bare monoclinic HfO2(-111) substrate, ordered monolayer of the phosphonic acid C18H39O3P (R-PO(OH)2 → RPO3H* + H*, R = octadecyl, H* on a surface anion), Γ = 2.29 molecules nm⁻², 1/cell / BEEF-vdW on rev-vdW-DF2 geometries (remark: this kind of calculation missed its lab check; such changes were mostly too negative; protons moved, so the layer isn't quite the equation's product) / ΔWF upon coating (vacuum-level offset, band bending not included): -1.17 eV
bare Mo(110), ordered monolayer of the phosphonic acid C6H7O3P (R-PO(OH)2 → RPO3* + H2, R = phenyl), 4.77 molecules per nm², 2 per cell / optB88-vdW on rev-vdW-DF2 geometries (remark: this kind of calculation missed its lab check; such changes were mostly too negative; noisy by about 0.05 eV) / work function change upon coating: -2.09 eV
bare Cu(111) surface, ordered monolayer of the alcohol C4H10O (R-OH → RO* + ½ H2, R = butyl), Γ = 3.64 molecules nm⁻², 1/cell / optB88-vdW on rev-vdW-DF2 geometries (remark: this kind of calculation missed its lab check; such changes were mostly too negative; noisy by about 0.05 eV) / work function change upon coating: -1.45 eV
bare anatase TiO2(101), ordered monolayer of the phosphonic acid C2H7O3P (R-PO(OH)2 → RPO3H* + H*, R = ethyl, H* on a surface anion), 2.58 molecules per nm², 1 per cell / rev-vdW-DF2 (remark: this kind of calculation missed its lab check; such changes were mostly too negative) / ΔWF upon coating (vacuum-level offset, band bending not included): -1.60 eV
bare monoclinic WO3(001) substrate, ordered monolayer of the alcohol C10H5F17O (R-OH → RO* + H*, R = 1H,1H,2H,2H-perfluorodecyl, H* on a surface anion), Γ = 1.84 molecules nm⁻², 1/cell / BEEF-vdW on rev-vdW-DF2 geometries (remark: this kind of calculation missed its lab check; such changes were mostly too negative; protons moved, so the layer isn't quite the equation's product) / ΔWF upon coating (vacuum-level offset, band bending not included): -0.41 eV
hydroxylated α-quartz SiO2(0001) (9.7 geminal silanols/nm²), ordered monolayer of the silanetriol C11H26O4Si (O-H* + R-Si(OH)3 → O-Si(OH)2R* + H2O, R = 11-hydroxyundecyl), Γ = 4.87 molecules nm⁻², 1/cell / BEEF-vdW on rev-vdW-DF2 geometries (remark: this kind of calculation missed its lab check; such changes were mostly too negative; the silanes aren't cross-linked; includes a rearrangement of the surface) / ΔWF upon coating (vacuum-level offset, band bending not included): -0.90 eV
bare Ir(111) surface, ordered monolayer of the phosphonic acid C12H27O3P (R-PO(OH)2 → RPO3H* + ½ H2, R = dodecyl), Γ = 4.49 molecules nm⁻², 2/cell / optB88-vdW on rev-vdW-DF2 geometries (remark: this kind of calculation missed its lab check; such changes were mostly too negative; noisy by about 0.05 eV) / work function change upon coating: -2.61 eV
bare W(110) surface, ordered monolayer of the amine C18H39N (R-NH2 → RNH2*, R = octadecyl), Γ = 4.72 molecules nm⁻², 1/cell / r2SCAN+rVV10 on rev-vdW-DF2 geometries (remark: this kind of calculation missed its lab check; such changes were mostly too negative) / work function change upon coating: -3.11 eV
bare Ru(0001) surface, ordered monolayer of the carboxylic acid C13H26O2 (R-COOH → RCOO* + ½ H2, R = dodecyl), Γ = 5.29 molecules nm⁻², 1/cell / r2SCAN+rVV10 on rev-vdW-DF2 geometries (remark: this kind of calculation missed its lab check; such changes were mostly too negative) / work function change upon coating: -1.91 eV
clean (0001) facet of α-phase Al2O3, ordered monolayer of the phosphonic acid C10H6F17O3P (R-PO(OH)2 → RPO3H* + H*, R = 1H,1H,2H,2H-perfluorodecyl, H* on a surface anion), Γ = 2.04 molecules nm⁻², 2/cell / rev-vdW-DF2 (remark: this kind of calculation missed its lab check; such changes were mostly too negative; protons moved, so the layer isn't quite the equation's product; includes a rearrangement of the surface) / ΔWF upon coating (vacuum-level offset, band bending not included): 0.20 eV
bare Co(0001), ordered monolayer of the phosphonic acid C12H27O3P (R-PO(OH)2 → RPO3* + H2, R = dodecyl), 3.17 molecules per nm², 1 per cell / BEEF-vdW on rev-vdW-DF2 geometries (remark: this kind of calculation missed its lab check; such changes were mostly too negative) / work function change upon coating: -0.85 eV
bare monoclinic ZrO2(-111) substrate, ordered monolayer of the sulfonic acid C18H38O3S (R-SO3H → RSO3* + H*, R = octadecyl, H* on a surface anion), Γ = 2.25 molecules nm⁻², 1/cell / rev-vdW-DF2 (remark: this kind of calculation missed its lab check; such changes were mostly too negative) / ΔWF upon coating (vacuum-level offset, band bending not included): -1.05 eV
bare Au(111) surface, ordered monolayer of the phosphonic acid C4H11O3P (R-PO(OH)2 → RPO3H* + ½ H2, R = butyl), Γ = 4.58 molecules nm⁻², 1/cell / rev-vdW-DF2 (remark: this kind of calculation missed its lab check; such changes were mostly too negative; without the herringbone reconstruction) / work function change upon coating: -1.19 eV
bare TiN(100) surface, ordered monolayer of the phosphonic acid C4H11O3P (R-PO(OH)2 → RPO3* + H2, R = butyl), Γ = 3.74 molecules nm⁻², 1/cell / rev-vdW-DF2 (remark: this kind of calculation missed its lab check; such changes were mostly too negative) / work function change upon coating: 0.61 eV
H–Si(100)-2×1 (two H per dimer, one on each Si), ordered monolayer of the alkyne C8H6 (Si-H* + R-C≡CH → Si-CH=CHR*, R = phenyl), Γ = 3.38 molecules nm⁻², 2/cell / optB88-vdW on rev-vdW-DF2 geometries (remark: this kind of calculation missed its lab check; such changes were mostly too negative) / ΔWF upon coating (vacuum-level offset, band bending not included): -0.88 eV
bare Cu2O(111) surface, ordered monolayer of the phosphonic acid C18H39O3P (R-PO(OH)2 → RPO3H* + H*, R = octadecyl, H* on a surface anion), Γ = 3.23 molecules nm⁻², 1/cell / optB88-vdW on rev-vdW-DF2 geometries (remark: this kind of calculation missed its lab check; such changes were mostly too negative; a non-stoichiometric surface may be more stable; includes a rearrangement of the surface) / ΔWF upon coating (vacuum-level offset, band bending not included): -0.88 eV